We ran r²SCAN on LaAu$_4$In (F-43m, #216) (on the lattice of LaCu4In) and found that its lowest optical phonon at the zone centre (negative if imaginary) is -49.09 cm⁻¹.
We ran SCAN on V$_4$LiCuC$_2$ (P-6m2, #187) (on the lattice of V4AuCuC2) and found that its density of states within about 0.2 eV of the Fermi level is 0.770 states/eV per atom.
We ran PBEsol on AgCu$_2$Cl$_4$ (I-4, #82) (remark: without LO-TO splitting) and found that its highest zone-center phonon frequency is 279 cm⁻¹.
We ran AM05 on ZrCoSi2 (R-3m) and found that its resistivity times mean free path, ρλ (in the basal plane) is 9.555 10⁻¹⁶ Ω m² and its resistivity times mean free path, ρλ (along c) is 17.23 10⁻¹⁶ Ω m².
When Ca$_3$In$_3$S$_3$ICl$_2$ (Cm, #8) is calculated with LAK, the hole mass (harmonic mean over directions) is 0.865 m_e.
When ordered PtTe$_{0.25}$S$_{0.75}$ (Pm, #6) is calculated with r²SCAN, the density of states within about 0.2 eV of the Fermi level is 0.431 states/eV per atom.
When Sn2TiS3Se3 (P3m1) is calculated with PBEsol+DMFT, the largest lasting moment of a d shell in the paramagnet is 0.030 μB and the largest instantaneous moment of a d shell is 1.431 μB.
When WMoSn (I4/mmm) (at 4.5 GPa) is calculated with SevenNet-0 (machine-learned potential), the lowest optical phonon at the zone centre (negative if imaginary) is 19.17 cm⁻¹.
When PNO (Cc, #9) (+3% biaxial strain in the (001) plane, other dimensions held) is calculated with HSE12s, the calculated band gap is 6.85 eV.
We ran rVV10 on BaGa$_2$H$_6$ (R3m, #160) (remark: doubtful) and found that its mean electron effective mass is 0.48 electron masses.
We ran optPBE-vdW on LaZrCo$_2$Ge$_2$ (P-3m1, #164) and found that its volume is 18.7 Å³ per atom.
We ran PET-OMat-S (machine-learned potential) on cubic strontium difluoride (started as Pnma) (remark: doubtful: a label or description may not fit the structure that was computed) and found that its mean lattice thermal conductivity at 300 K is 6.351 W/(m K) and its mean lattice thermal conductivity at 300 K with a single isotope of each element is 6.358 W/(m K). In the lab, it shows a thermal conductivity of 8 W/(m K) (undoped).
We ran r²SCAN on Al$_5$NP$_4$ (I-4, #82) and found that its lattice constant a is 8.273 Å, its lattice constant c is 5.245 Å, its density is 2.524 g/cm³ and its mean distance to the nearest neighbour is 2.146 Å.
When Cu$_2$NiO$_2$ (R-3m, #166) is calculated with HISS (remark: doubtful: it relaxed to a cell whose proportions differ from the given one's by over 8%), the net magnetic moment is 0.38 μB per atom.
When Li2SrPbAs2 (P-3m1) (on the lattice of Li2SrPbSb2) is calculated with HSE06, the onset of strong absorption (10 per μm) is 1.431 eV, the reflectance at 589 nm is 51.79 %, the refractive index at 589 nm is 5.221, the extinction coefficient at 589 nm is 2.148, the refractive index at 193 nm is 1.228 and the extinction coefficient at 193 nm is 1.766.
When LaYO$_4$ (Cm, #8) is calculated with vdW-DF-cx, the hole mass (harmonic mean over directions) is 1.596 m_e.
We ran r²SCAN on silver monofluoride (AgF) (P6$_3$/mmc, #194) (-2.4% biaxial strain in the (0001) plane) and found that its lattice constant a is 3.079 Å, its lattice constant c is 6.738 Å, its density is 7.617 g/cm³, its mean distance to the nearest neighbour is 2.449 Å, its shortest distance from F to its first shell of neighbours is 2.449 Å and its longest distance from F to its first shell of neighbours is 2.449 Å. Experiment gives unstrained AgF (rock salt (B1), Fm-3m) a density of 7.076 g/cm³.
When MoPt2-type VNi$_2$ (-0.8% biaxial strain in the (001) plane) is calculated with PET-OMAD-S (machine-learned potential) (remark: without LO-TO splitting), the highest zone-center phonon frequency is 286 cm⁻¹.
When Rb4HCl2Br (P2/m) is calculated with vdW-DF3-opt2 (remark: doubtful: it includes the strain energy of another functional's geometry), the formation energy is -1.61 eV per atom.
We ran r²SCAN on Ba$_2$SrPbPt$_2$O$_6$ (Cm, #8) (remark: without LO-TO splitting) and found that its highest zone-center phonon frequency is 584 cm⁻¹.
We ran r²SCAN on AuIn$_3$As$_2$Te$_2$ (P-4m2, #115) and found that its volume is 30.9 Å³ per atom.
We ran HSE06 on TiTaMnNi (F-43m) (remark: doubtful: a missing or small moment may come from starting with too little spin, or none) and found that its density of states within about 0.2 eV of the Fermi level is 0.851 states/eV per atom, its mean Fermi velocity is 3.457 10⁵ m/s, its shear modulus (Hill average) is 71.26 GPa, its Young's modulus (Hill average) is 192.5 GPa, its elastic constant C11 is 289.9 GPa and its elastic constant C12 is 177.3 GPa.
We ran HSEsol on Nd$_2$AuZnSi$_2$ (P-6m2, #187) and found that its net magnetic moment is 1.22 μB per atom.
When WNi$_2$ (Immm, #71) is calculated with HSE06, the formation energy is 0.06 eV per atom.